Calculated properties

CsCaMnCl6 [C2], neutral interstitial copper atom (Cu_i), 27-atom cell, μi = μi(pure element) by DFT-PBEsol -> ΔEf -0.18 eV
ScHf6N8 [Fm-3m], neutral B interstitial, 60-atom cell, from the pure elements by DFT (r2SCAN) (remark: doubtful) -> ΔEf 1.11 eV
MgY2Pd3Al4 [P-4m2], neutral interstitial krypton atom (Kr_i), 30-atom cell, μi = μi(pure element) by DFT (r2SCAN) -> ΔEf 5.25 eV
In2GaPAs2 [P3m1], neutral Ga-on-In antisite (site 1 of 4), 48-atom cell, from the pure elements by MACE-MPA-0+D3(BJ) (machine-learned potential) -> ΔEf -0.28 eV
Mg8Pt2Bi3 [Cmmm], neutral Mg-on-Pt antisite, 26-atom cell, from the pure elements by SevenNet-0 (machine-learned potential) -> ΔEf 3.00 eV
CaCr2B6 [Immm], neutral interstitial nitrogen atom (N_i), 27-atom cell, μi = μi(pure element) by DFT-PBEsol -> ΔEf 2.24 eV
Mg4Zn3O7 [R3], neutral missing zinc atom (V_Zn), 28-atom cell, μi = μi(pure element) by MACE-MPA-0 (machine-learned potential) -> ΔEf 3.33 eV
HfMoN [P3m1], neutral missing hafnium atom (V_Hf), 27-atom cell, μi = μi(pure element) by DFT-PBEsol -> ΔEf 3.87 eV
GaAl6As7 [I-4m2], neutral H interstitial, 28-atom cell, from the pure elements by DFT (LDA) (remark: doubtful: it includes the strain energy of another functional's geometry) -> ΔEf 1.50 eV
Cd3InAlO6 [R3m], neutral missing oxygen atom (V_O) (site 6 of 6), 33-atom cell, μi = μi(pure element) by hybrid DFT (HSE06) (remark: doubtful: it includes the strain energy of another functional's geometry) -> ΔEf 3.58 eV
GeSi7C7Sn [Cm], neutral Sn-on-Si antisite (site 2 of 7), 48-atom cell, from the pure elements by DFT-PBEsol (remark: doubtful: the cell isn't fully relaxed) -> ΔEf 2.61 eV
Mn2GeI6 [P-31m], neutral manganese-on-iodine antisite (Mn_I), 27-atom cell, μi = μi(pure element) by hybrid DFT (HSE06) (remark: not the ground state; doubtful: it includes the strain energy of another functional's geometry) -> ΔEf 2.93 eV
Mn6CN2 [P-31m], neutral interstitial hydrogen atom (H_i), 27-atom cell, μi = μi(pure element) by hybrid DFT (HSE06) (remark: doubtful: it includes the strain energy of another functional's geometry) -> ΔEf 0.53 eV
CaSiF6 (calcium hexafluorosilicate) [R-3], neutral interstitial oxygen atom (O_i), 32-atom cell, μi = μi(pure element) by DFT (LDA) (remark: doubtful: it includes the strain energy of another functional's geometry) -> ΔEf 2.07 eV
La3YO6 [P-6m2], neutral missing lanthanum atom (V_La) (site 2 of 3), 30-atom cell, μi = μi(pure element) by SevenNet-0 (machine-learned potential) -> ΔEf 9.57 eV
MgScZr2 [Pmm2], neutral missing zirconium atom (V_Zr) (next to 2 Mg, 4 Sc and 6 Zr), 32-atom cell, μi = μi(pure element) by hybrid DFT (HSE06) (remark: doubtful: it includes the strain energy of another functional's geometry) -> ΔEf 2.57 eV